According to GW (G0W0 from PBE), CuAu-ordered GaInP2 (P-4m2, no. 115) (biaxial ε∥ = -2%, (001) plane) has a computed bandgap energy of 1.7 eV. In the lab, unstrained Ga0.5In0.5P (alloy, F-43m) shows a band gap of 1.98 eV.

According to HSE06 hybrid DFT, hexagonal CdS (under an applied pressure of 2 GPa) has a computed bandgap energy of 2.1 eV. As measured, CdS (greenockite, P63mc) at ambient pressure has a band gap of 2.4 eV.

At the HSE06 hybrid DFT level, YAuO2 (P63/mmc) shows a computed bandgap energy of 3.7 eV.

According to HSE06 hybrid DFT, wurtzite BP (P63mc) has a computed bandgap energy of 1.8 eV. In the lab, BP (zinc blende, F-43m) shows a band gap of 2.0 eV.